Computed values

At the binary-encounter-Bethe (BEB) theory on G0W0 levels//ωB97X-D3(BJ) level, gaseous ZnCl(NH2) (name: amidochlorozinc) (remark: not checked against measurements) shows a Maxwell-averaged electron ionisation rate coefficient ⟨σv⟩ at Te = 2 eV of 2.1e-16 m³/s, a Maxwell-averaged electron ionisation rate coefficient ⟨σv⟩ at Te = 3 eV of 1.8e-15 m³/s, a Maxwell-averaged electron ionisation rate coefficient ⟨σv⟩ at Te = 5 eV of 1.2e-14 m³/s and a Maxwell-averaged electron ionisation rate coefficient ⟨σv⟩ at Te = 10 eV of 6.1e-14 m³/s.
According to binary-encounter-Bethe (BEB) theory on G0W0 levels//ωB97X-D3(BJ), gaseous CH3CO (name: acetyl radical) (remark: not checked against measurements) has a Maxwell-averaged electron ionisation rate coefficient ⟨σv⟩ at Te = 2 eV of 1.3e-16 m³/s, a Maxwell-averaged electron ionisation rate coefficient ⟨σv⟩ at Te = 3 eV of 9.5e-16 m³/s, a Maxwell-averaged electron ionisation rate coefficient ⟨σv⟩ at Te = 5 eV of 6.3e-15 m³/s and a Maxwell-averaged electron ionisation rate coefficient ⟨σv⟩ at Te = 10 eV of 3.6e-14 m³/s.
At the binary-encounter-Bethe (BEB) theory on G0W0 levels//ωB97X-D3(BJ) level, gaseous PtS (name: platinum monosulfide) (remark: not checked against measurements) shows a Maxwell-averaged electron ionisation rate coefficient ⟨σv⟩ at Te = 2 eV of 6.4e-16 m³/s, a Maxwell-averaged electron ionisation rate coefficient ⟨σv⟩ at Te = 3 eV of 4.3e-15 m³/s, a Maxwell-averaged electron ionisation rate coefficient ⟨σv⟩ at Te = 5 eV of 2.3e-14 m³/s and a Maxwell-averaged electron ionisation rate coefficient ⟨σv⟩ at Te = 10 eV of 9.7e-14 m³/s.
According to binary-encounter-Bethe (BEB) theory on G0W0 levels//ωB97X-D3(BJ), gaseous In(NH2) (name: amidoindium) (remark: not checked against measurements) has a Maxwell-averaged electron ionisation rate coefficient ⟨σv⟩ at Te = 2 eV of 5.6e-16 m³/s, a Maxwell-averaged electron ionisation rate coefficient ⟨σv⟩ at Te = 3 eV of 3.3e-15 m³/s, a Maxwell-averaged electron ionisation rate coefficient ⟨σv⟩ at Te = 5 eV of 1.6e-14 m³/s and a Maxwell-averaged electron ionisation rate coefficient ⟨σv⟩ at Te = 10 eV of 6.5e-14 m³/s.
At the binary-encounter-Bethe (BEB) theory on G0W0 levels//ωB97X-D3(BJ) level, gaseous Ru(dmbd)(CO) (name: carbonyl(2,3-dimethylbutadiene)ruthenium) (remark: not checked against measurements) shows a Maxwell-averaged electron ionisation rate coefficient ⟨σv⟩ at Te = 2 eV of 1.6e-15 m³/s, a Maxwell-averaged electron ionisation rate coefficient ⟨σv⟩ at Te = 3 eV of 9.2e-15 m³/s, a Maxwell-averaged electron ionisation rate coefficient ⟨σv⟩ at Te = 5 eV of 4.7e-14 m³/s and a Maxwell-averaged electron ionisation rate coefficient ⟨σv⟩ at Te = 10 eV of 2.1e-13 m³/s.
At the binary-encounter-Bethe (BEB) theory on G0W0 levels//ωB97X-D3(BJ) level, gaseous La(OH)3 (name: trihydroxolanthanum) (remark: not checked against measurements) shows a Maxwell-averaged electron ionisation rate coefficient ⟨σv⟩ at Te = 2 eV of 3.5e-16 m³/s, a Maxwell-averaged electron ionisation rate coefficient ⟨σv⟩ at Te = 3 eV of 2.8e-15 m³/s, a Maxwell-averaged electron ionisation rate coefficient ⟨σv⟩ at Te = 5 eV of 1.7e-14 m³/s and a Maxwell-averaged electron ionisation rate coefficient ⟨σv⟩ at Te = 10 eV of 8.5e-14 m³/s.
According to binary-encounter-Bethe (BEB) theory on G0W0 levels//ωB97X-D3(BJ), gaseous Re(O)H (name: hydridooxorhenium) (remark: not checked against measurements; a ground state's spin is unsure) has a Maxwell-averaged electron ionisation rate coefficient ⟨σv⟩ at Te = 2 eV of 4.7e-16 m³/s, a Maxwell-averaged electron ionisation rate coefficient ⟨σv⟩ at Te = 3 eV of 3e-15 m³/s, a Maxwell-averaged electron ionisation rate coefficient ⟨σv⟩ at Te = 5 eV of 1.5e-14 m³/s and a Maxwell-averaged electron ionisation rate coefficient ⟨σv⟩ at Te = 10 eV of 6.6e-14 m³/s.
According to binary-encounter-Bethe (BEB) theory on G0W0 levels//ωB97X-D3(BJ), gaseous MnI(CO)2 (name: dicarbonyliodomanganese) (remark: not checked against measurements) has a Maxwell-averaged electron ionisation rate coefficient ⟨σv⟩ at Te = 2 eV of 9.8e-16 m³/s, a Maxwell-averaged electron ionisation rate coefficient ⟨σv⟩ at Te = 3 eV of 5.8e-15 m³/s, a Maxwell-averaged electron ionisation rate coefficient ⟨σv⟩ at Te = 5 eV of 2.9e-14 m³/s and a Maxwell-averaged electron ionisation rate coefficient ⟨σv⟩ at Te = 10 eV of 1.2e-13 m³/s.
At the binary-encounter-Bethe (BEB) theory on G0W0 levels//ωB97X-D3(BJ) level, gaseous VO(OH)2 (name: dihydroxooxovanadium) (remark: not checked against measurements) shows a Maxwell-averaged electron ionisation rate coefficient ⟨σv⟩ at Te = 2 eV of 1.3e-16 m³/s, a Maxwell-averaged electron ionisation rate coefficient ⟨σv⟩ at Te = 3 eV of 1.3e-15 m³/s, a Maxwell-averaged electron ionisation rate coefficient ⟨σv⟩ at Te = 5 eV of 9.5e-15 m³/s and a Maxwell-averaged electron ionisation rate coefficient ⟨σv⟩ at Te = 10 eV of 5.4e-14 m³/s.
At the binary-encounter-Bethe (BEB) theory on G0W0 levels//ωB97X-D3(BJ) level, gaseous Zr(MeCp)2(OMe) (name: methoxobis(methylcyclopentadienyl)zirconium) (remark: not checked against measurements) shows a Maxwell-averaged electron ionisation rate coefficient ⟨σv⟩ at Te = 2 eV of 3.1e-15 m³/s, a Maxwell-averaged electron ionisation rate coefficient ⟨σv⟩ at Te = 3 eV of 1.5e-14 m³/s, a Maxwell-averaged electron ionisation rate coefficient ⟨σv⟩ at Te = 5 eV of 7.4e-14 m³/s and a Maxwell-averaged electron ionisation rate coefficient ⟨σv⟩ at Te = 10 eV of 3.2e-13 m³/s.
According to binary-encounter-Bethe (BEB) theory on G0W0 levels//ωB97X-D3(BJ), gaseous Rh(EtCp)(CO)2 (name: dicarbonyl(ethylcyclopentadienyl)rhodium) (remark: not checked against measurements) has a Maxwell-averaged electron ionisation rate coefficient ⟨σv⟩ at Te = 2 eV of 1.3e-15 m³/s, a Maxwell-averaged electron ionisation rate coefficient ⟨σv⟩ at Te = 3 eV of 7.8e-15 m³/s, a Maxwell-averaged electron ionisation rate coefficient ⟨σv⟩ at Te = 5 eV of 4.4e-14 m³/s and a Maxwell-averaged electron ionisation rate coefficient ⟨σv⟩ at Te = 10 eV of 2.1e-13 m³/s.
At the binary-encounter-Bethe (BEB) theory on G0W0 levels//ωB97X-D3(BJ) level, gaseous AsH2(NCO) (name: (isocyanato)arsine) (remark: not checked against measurements) shows a Maxwell-averaged electron ionisation rate coefficient ⟨σv⟩ at Te = 2 eV of 1.8e-16 m³/s, a Maxwell-averaged electron ionisation rate coefficient ⟨σv⟩ at Te = 3 eV of 1.6e-15 m³/s, a Maxwell-averaged electron ionisation rate coefficient ⟨σv⟩ at Te = 5 eV of 1.1e-14 m³/s and a Maxwell-averaged electron ionisation rate coefficient ⟨σv⟩ at Te = 10 eV of 6e-14 m³/s.
At the binary-encounter-Bethe (BEB) theory on G0W0 levels//ωB97X-D3(BJ) level, gaseous ZrCl2(OH)2 (name: dichlorodihydroxozirconium) (remark: not checked against measurements) shows a Maxwell-averaged electron ionisation rate coefficient ⟨σv⟩ at Te = 2 eV of 2.6e-16 m³/s, a Maxwell-averaged electron ionisation rate coefficient ⟨σv⟩ at Te = 3 eV of 2.6e-15 m³/s, a Maxwell-averaged electron ionisation rate coefficient ⟨σv⟩ at Te = 5 eV of 1.9e-14 m³/s and a Maxwell-averaged electron ionisation rate coefficient ⟨σv⟩ at Te = 10 eV of 1e-13 m³/s.
According to binary-encounter-Bethe (BEB) theory on G0W0 levels//ωB97X-D3(BJ), gaseous SnH2 (name: tin dihydride) (remark: not checked against measurements) has a Maxwell-averaged electron ionisation rate coefficient ⟨σv⟩ at Te = 2 eV of 4.9e-16 m³/s, a Maxwell-averaged electron ionisation rate coefficient ⟨σv⟩ at Te = 3 eV of 3.1e-15 m³/s, a Maxwell-averaged electron ionisation rate coefficient ⟨σv⟩ at Te = 5 eV of 1.5e-14 m³/s and a Maxwell-averaged electron ionisation rate coefficient ⟨σv⟩ at Te = 10 eV of 6e-14 m³/s.
At the binary-encounter-Bethe (BEB) theory on Hartree-Fock orbitals with an ωB97M-V threshold level, gaseous GaCl2(NiPr2) (name: dichloro(diisopropylamido)gallium) (remark: not checked against measurements) shows a Maxwell-averaged electron ionisation rate coefficient ⟨σv⟩ at Te = 2 eV of 4.8e-16 m³/s, a Maxwell-averaged electron ionisation rate coefficient ⟨σv⟩ at Te = 3 eV of 4.1e-15 m³/s, a Maxwell-averaged electron ionisation rate coefficient ⟨σv⟩ at Te = 5 eV of 2.9e-14 m³/s and a Maxwell-averaged electron ionisation rate coefficient ⟨σv⟩ at Te = 10 eV of 1.7e-13 m³/s.
At the binary-encounter-Bethe (BEB) theory on G0W0 levels//ωB97X-D3(BJ) level, gaseous MeSO3H (name: methanesulfonic acid) (remark: not checked against measurements) shows a Maxwell-averaged electron ionisation rate coefficient ⟨σv⟩ at Te = 2 eV of 8.2e-17 m³/s, a Maxwell-averaged electron ionisation rate coefficient ⟨σv⟩ at Te = 3 eV of 9.7e-16 m³/s, a Maxwell-averaged electron ionisation rate coefficient ⟨σv⟩ at Te = 5 eV of 8.5e-15 m³/s and a Maxwell-averaged electron ionisation rate coefficient ⟨σv⟩ at Te = 10 eV of 5.5e-14 m³/s.
At the binary-encounter-Bethe (BEB) theory on G0W0 levels//ωB97X-D3(BJ) level, gaseous GeEt3Cl (name: chlorotriethylgermane) (remark: not checked against measurements) shows a Maxwell-averaged electron ionisation rate coefficient ⟨σv⟩ at Te = 2 eV of 5.2e-16 m³/s, a Maxwell-averaged electron ionisation rate coefficient ⟨σv⟩ at Te = 3 eV of 4.7e-15 m³/s, a Maxwell-averaged electron ionisation rate coefficient ⟨σv⟩ at Te = 5 eV of 3.3e-14 m³/s and a Maxwell-averaged electron ionisation rate coefficient ⟨σv⟩ at Te = 10 eV of 1.8e-13 m³/s.
At the binary-encounter-Bethe (BEB) theory on G0W0 levels//ωB97X-D3(BJ) level, gaseous Co(CO)(NO)(thf) (name: carbonyl(nitrosyl)(tetrahydrofuran)cobalt) (remark: not checked against measurements; spin-contaminated) shows a Maxwell-averaged electron ionisation rate coefficient ⟨σv⟩ at Te = 2 eV of 9.4e-16 m³/s, a Maxwell-averaged electron ionisation rate coefficient ⟨σv⟩ at Te = 3 eV of 5.4e-15 m³/s, a Maxwell-averaged electron ionisation rate coefficient ⟨σv⟩ at Te = 5 eV of 2.9e-14 m³/s and a Maxwell-averaged electron ionisation rate coefficient ⟨σv⟩ at Te = 10 eV of 1.5e-13 m³/s.
According to binary-encounter-Bethe (BEB) theory on G0W0 levels//ωB97X-D3(BJ), gaseous TiF4(py) (name: tetrafluoro(pyridine)titanium) (remark: not checked against measurements) has a Maxwell-averaged electron ionisation rate coefficient ⟨σv⟩ at Te = 2 eV of 2e-16 m³/s, a Maxwell-averaged electron ionisation rate coefficient ⟨σv⟩ at Te = 3 eV of 2.1e-15 m³/s, a Maxwell-averaged electron ionisation rate coefficient ⟨σv⟩ at Te = 5 eV of 1.7e-14 m³/s and a Maxwell-averaged electron ionisation rate coefficient ⟨σv⟩ at Te = 10 eV of 1.1e-13 m³/s.
At the binary-encounter-Bethe (BEB) theory on G0W0 levels//ωB97X-D3(BJ) level, gaseous PO2Br (name: bromodioxophosphorus) (remark: not checked against measurements) shows a Maxwell-averaged electron ionisation rate coefficient ⟨σv⟩ at Te = 2 eV of 9.2e-17 m³/s, a Maxwell-averaged electron ionisation rate coefficient ⟨σv⟩ at Te = 3 eV of 1.1e-15 m³/s, a Maxwell-averaged electron ionisation rate coefficient ⟨σv⟩ at Te = 5 eV of 8.9e-15 m³/s and a Maxwell-averaged electron ionisation rate coefficient ⟨σv⟩ at Te = 10 eV of 5.4e-14 m³/s.
At the binary-encounter-Bethe (BEB) theory on G0W0 levels//ωB97X-D3(BJ) level, gaseous SiBr(OMe)2 (name: bromodimethoxosilicon) (remark: not checked against measurements) shows a Maxwell-averaged electron ionisation rate coefficient ⟨σv⟩ at Te = 2 eV of 4.5e-16 m³/s, a Maxwell-averaged electron ionisation rate coefficient ⟨σv⟩ at Te = 3 eV of 3.5e-15 m³/s, a Maxwell-averaged electron ionisation rate coefficient ⟨σv⟩ at Te = 5 eV of 2.2e-14 m³/s and a Maxwell-averaged electron ionisation rate coefficient ⟨σv⟩ at Te = 10 eV of 1.1e-13 m³/s.
At the binary-encounter-Bethe (BEB) theory on G0W0 levels//ωB97X-D3(BJ) level, gaseous Co(MeCp)2 (name: bis(methylcyclopentadienyl)cobalt) (remark: not checked against measurements) shows a Maxwell-averaged electron ionisation rate coefficient ⟨σv⟩ at Te = 2 eV of 1.9e-15 m³/s, a Maxwell-averaged electron ionisation rate coefficient ⟨σv⟩ at Te = 3 eV of 1.1e-14 m³/s, a Maxwell-averaged electron ionisation rate coefficient ⟨σv⟩ at Te = 5 eV of 5.5e-14 m³/s and a Maxwell-averaged electron ionisation rate coefficient ⟨σv⟩ at Te = 10 eV of 2.5e-13 m³/s.
At the binary-encounter-Bethe (BEB) theory on G0W0 levels//ωB97X-D3(BJ) level, gaseous InMe2(dmae) (name: (2-dimethylaminoethoxo)dimethylindium) (remark: not checked against measurements) shows a Maxwell-averaged electron ionisation rate coefficient ⟨σv⟩ at Te = 2 eV of 7.7e-16 m³/s, a Maxwell-averaged electron ionisation rate coefficient ⟨σv⟩ at Te = 3 eV of 5.7e-15 m³/s, a Maxwell-averaged electron ionisation rate coefficient ⟨σv⟩ at Te = 5 eV of 3.5e-14 m³/s and a Maxwell-averaged electron ionisation rate coefficient ⟨σv⟩ at Te = 10 eV of 1.8e-13 m³/s.
At the binary-encounter-Bethe (BEB) theory on G0W0 levels//ωB97X-D3(BJ) level, gaseous Ge(CF3) (name: (trifluoromethyl)germanium) (remark: not checked against measurements) shows a Maxwell-averaged electron ionisation rate coefficient ⟨σv⟩ at Te = 2 eV of 3.5e-16 m³/s, a Maxwell-averaged electron ionisation rate coefficient ⟨σv⟩ at Te = 3 eV of 2.1e-15 m³/s, a Maxwell-averaged electron ionisation rate coefficient ⟨σv⟩ at Te = 5 eV of 1.1e-14 m³/s and a Maxwell-averaged electron ionisation rate coefficient ⟨σv⟩ at Te = 10 eV of 5.5e-14 m³/s.